DFT results

crystal	space group	system	theory	²⁷Al quadrupolar coupling constant [MHz]	atomic spin population (Voronoi partitioning) [electrons]
alpha-Al2O3	R-3c	La on Al's site next to interstitial O, charge +2, spin 1, about C1 symmetry, nucleus: Al with 5 O at 1.78 to 2.02 Å, 2.26 Å from the atom with the most spin	DD-PBE0 on HSE06 geometries	-8.66	-0.007
AlN	-	Si_Al-Zr_Al associate, charge +1, spin 1/2, about C1 symmetry, nucleus: Al with 4 N at 1.88 to 1.90 Å, 3.28 Å from the atom with the most spin	DD-PBE0 on HSE06 geometries	-1.79	0.009